crystal & theory & remark & result \\
\hline
Ge₄₁As₂₅Se₃₄ glass & DFT (r2SCAN) & a learned potential made the glass & DC dielectric constant 20.205 \\
(SnO₂)₀.₇₁₈(Ga₂O₃)₀.₁₀₆(In₂O₃)₀.₀₇₁(ZnO)₀.₁₀₆ glass & DFT (r2SCAN) & a learned potential made the glass & DC dielectric constant 14.122 \\
amorphous Si73La12Al10B5 oxide & DFT (r2SCAN) & a learned potential made the glass & DC dielectric constant 5.905 \\
amorphous Zr72Lu15Si13 oxide & DFT (r2SCAN) & a learned potential made the glass & DC dielectric constant 18.345 \\
(TiO₂)₀.₄₄₄(ZrO₂)₀.₃₈₆(Nb₂O₅)₀.₁₇ glass & DFT (r2SCAN) & a learned potential made the glass & DC dielectric constant 25.194 \\
amorphous Ge23Si10S67 & DFT (r2SCAN) & a learned potential made the glass & DC dielectric constant 5.842 \\
amorphous Al63Y20Zr17 oxide & DFT (r2SCAN) & a learned potential made the glass & DC dielectric constant 13.134 \\
(ZrO₂)₀.₈₅₇(Lu₂O₃)₀.₀₉₁(Y₂O₃)₀.₀₅₁ glass & DFT (r2SCAN) & a learned potential made the glass & DC dielectric constant 23.344 \\
(HfO₂)₀.₇₅(Y₂O₃)₀.₂₅ glass & DFT (r2SCAN) & a learned potential made the glass & DC dielectric constant 20.498 \\
amorphous Ge16Se49Te35 & DFT (r2SCAN) & a learned potential made the glass & DC dielectric constant 14.055 \\
Ge₄₅Si₁₂Te₁₈Se₂₅ glass & DFT (r2SCAN) & a learned potential made the glass & DC dielectric constant 18.991 \\
(TiO₂)₀.₈₄(TeO₂)₀.₁₆ glass & DFT (r2SCAN) & a learned potential made the glass & DC dielectric constant 26.385 \\
(HfO₂)₀.₉₀₁(La₂O₃)₀.₀₆₆(Y₂O₃)₀.₀₃₃ glass & DFT (r2SCAN) & a learned potential made the glass & DC dielectric constant 20.298 \\
(SiO₂)₀.₅₉₈(B₂O₃)₀.₂₂(TiO₂)₀.₁₈₃ glass & DFT (r2SCAN) & a learned potential made the glass & DC dielectric constant 4.631 \\
(Al₂O₃)₀.₅₂(Nb₂O₅)₀.₂₅(Ta₂O₅)₀.₂₃ glass & DFT (r2SCAN) & a learned potential made the glass & DC dielectric constant 15.229 \\
amorphous Si34Ge27Te39 & DFT (r2SCAN) & a learned potential made the glass & DC dielectric constant 17.655 \\
Ge₅P₁₅Te₄₅Se₃₅ glass & r2SCAN+rVV10 & a learned potential made the glass & relative permittivity ε_r (static) 23.8 \\
Ge₂₂As₂₀Te₂₉Se₂₉ glass & DFT (r2SCAN) & a learned potential made the glass & DC dielectric constant 13.827 \\
(ZnO)₀.₅₇(SnO₂)₀.₃₁₃(Ga₂O₃)₀.₁₁₇ glass & DFT (r2SCAN) & a learned potential made the glass & DC dielectric constant 13.089 \\
Ge₂₂Te₂₅Se₅₃ glass & r2SCAN+rVV10 & a learned potential made the glass & relative permittivity ε_r (static) 11.6 \\
Ge₄₃Si₂₁S₃₆ glass & DFT (r2SCAN) & a learned potential made the glass & DC dielectric constant 13.935 \\
amorphous Hf50Ti50 oxide & DFT (r2SCAN) & a learned potential made the glass & DC dielectric constant 24.499 \\
amorphous As50Se50 & DFT (r2SCAN) & a learned potential made the glass & DC dielectric constant 11.987 \\
Si₆₂H₃₈ glass (ρ = 1.868 g/cm³) & DFT (r2SCAN) & a learned potential made the glass & DC dielectric constant 9.305 \\
amorphous Hf58Zr34Ti8 oxide & DFT (r2SCAN) & a learned potential made the glass & DC dielectric constant 20.292 \\
Hf₀.₈Al₀.₁₅Zr₀.₀₅O₁.₂₃₈N₀.₄₅₈ glass & DFT (r2SCAN) & a learned potential made the glass & DC dielectric constant 21.773 \\
(SiO₂)₀.₉₂(ZrO₂)₀.₀₈ glass & DFT (r2SCAN) & a learned potential made the glass & DC dielectric constant 4.325 \\
(SnO₂)₀.₇₄₆(Ga₂O₃)₀.₁₃(ZrO₂)₀.₁₂₄ glass & DFT (r2SCAN) & a learned potential made the glass & DC dielectric constant 14.078 \\
(HfO₂)₀.₈₆₄(Al₂O₃)₀.₁₃₆ glass & DFT (r2SCAN) & a learned potential made the glass & DC dielectric constant 15.751 \\
amorphous Al61Si39 oxynitride with 28% N & DFT (r2SCAN) & a learned potential made the glass & DC dielectric constant 8.234 \\
amorphous Ta58Ge30Zr12 oxide & DFT (r2SCAN) & a learned potential made the glass & DC dielectric constant 13.671 \\
Si₄₁H₃₃C₂₆ glass (ρ = 2.101 g/cm³) & DFT (r2SCAN) & a learned potential made the glass & DC dielectric constant 8.125 \\